Computed values

Within r²SCAN, neutral v_Zr in PdZrF₆ (R3̄) (relative to the pure elements, supercell of 32 atoms) (remark: doubtful: it relaxed to a cell whose proportions differ from the given one's by over 8%) is found to have a defect formation energy of 14.36 eV.
Zr_Hf in HfNi₂Cu (I4/mmm) (substituted fraction x = 1/8) was studied in OFR2 (remark: doubtful: it includes the strain energy of another functional's geometry), where its ΔE_sub equals 0.23 eV.
Within optB88-vdW, YRu₂CP (Cmcm) is found to have a density of states N(E) averaged over approximately EF ± 0.2 eV of 0.328 states/eV per atom.
Within EAM (force field), Ag₂Al₃ (C2/m) (remark: doubtful: it relaxed to a cell whose proportions differ from the given one's by over 8%) is found to have a volume per atom of 16.7 Å³/atom.
Within PET-OMat-S (machine-learned potential), a neutral Rh-on-Au antisite in Mg2RhAu4 (I4/mmm) (28-atom cell, from the pure elements) is found to have a defect formation energy of 0.85 eV.
Within r²SCAN, a neutral Ti-on-Hf antisite in HfTiZn2 (P4/mmm) (32-atom cell) is found to have a calculated E_LUMO − E_HOMO of 0.000 eV.
MoRhP (Pnma) was studied in BEEF-vdW, where its density of states N(E) averaged over approximately EF ± 0.4 eV equals 0.490 states/eV per atom.
Co_Ga (4-fold site) in Ca₂Ga₂O₅ (Ima2) (dopant: Co, 25%) was studied in PBEsol+U, where its total spin magnetic moment of the cell equals 4 μB and its largest local magnetic moment (spin contribution) equals 2.968 μB.
Within r²SCAN, MoRu₆ (C2/m) is found to have a unit-cell parameter a of 8.543 Å, a unit cell dimension b of 3.802 Å, a c-axis lattice parameter of 6.027 Å, a ρ_calc of 12.04 g/cm³, an average nearest-neighbor distance ⟨dNN⟩ of 2.671 Å and a lattice angle β of the conventional cell of 98.09 deg.
Sn substituting for Ta in M'-YTaO4 (P2/c) (1 in 4) was studied in AM05 (remark: doubtful: it includes the strain energy of another functional's geometry), where its ΔE_sub equals 6.68 eV.
Within r²SCAN, neutral v_Ac in a sheet of Ac₂SiBr₂ (35-site supercell) is found to have a largest local magnetic moment (spin contribution) of 0.307 μB.
Bi_Si in wadsleyite (magnesium orthosilicate) (substituted fraction x = 1/4) was studied in r²SCAN-L, where its total spin magnetic moment of the cell equals 1 μB and its largest local magnetic moment (spin contribution) equals 0.239 μB.
Al₈AsP₃Sb₄ (C2) was studied in SevenNet-0 (machine-learned potential), where its Hill-averaged shear modulus GH equals 26.13 GPa, its Young's modulus (Voigt–Reuss–Hill average) equals 69.55 GPa, its highest zone-center phonon frequency of the computed cell equals 383.1 cm-1, its formation energy referenced to the I4̄2d phases of Al₂AsSb and Al₂PSb equals 2.282 meV/atom, its Poisson's ratio (Voigt–Reuss–Hill average) equals 0.331 and its empirical-model Hv equals 3.946 GPa.
Within MACE-MPA-0 (machine-learned potential), Ba₃SrAg₄As₂Sb₂ (Cm) is found to have a transverse sound velocity vt of the polycrystalline aggregate of 1.976 km/s and a θD from elastic constants of 211.4 K.
Within vdW-DF-cx, BaAuFeF6 (C2) is found to have a largest local magnetic moment (spin contribution) of 4.106 μB.
FrCuO (Cmcm) was studied in DFT-LDA (remark: doubtful: it includes the strain energy of another functional's geometry), where its E_form equals -1.06 eV atom⁻¹.
Within GGA-PBEsol, the (100) surface of VCo3Ni4 (I4/mmm) (6.9 Å film) (remark: doubtful) is found to have a total magnetic moment per atom of 0.61 μ_B/atom.
Within HSE06+D3(BJ), Se_S (site 2 of 3) in Ta₂PdS₆ (C2/m) (substituted fraction x = 1/18) is found to have a ΔE_sub of 0.46 eV.
Cu_Al in WAl₁₂ (Im3̄) (substituted fraction x = 1/48) was studied in r²SCAN+SOC, where its density of states N(E) averaged over approximately EF ± 0.4 eV equals 0.354 states/eV per atom.
Within PBEsol+U, Li₄NpO₅ (I4/m) is found to have a largest local magnetic moment (spin contribution) of 0.985 μB.
ZnCd₅B₂P₂O₁₄ (P1) was studied in SevenNet-l3i5 (machine-learned potential), where its volume per atom equals 13.5 Å³/atom.
Within HSE, the (11-20) surface of Pd2NiGe4 (R-3m) (7.7 Å film) is found to have a calculated bandgap of 0.00 eV.
BaPdGeSi2 (I4mm) was studied in MACE-MPA-0 (machine-learned potential), where its E_form equals -0.51 eV atom⁻¹.
RbGeVCl6 (P312) was studied in r²SCAN, where its lowest optical phonon frequency at Γ (imaginary shown as negative) equals 44.84 cm-1.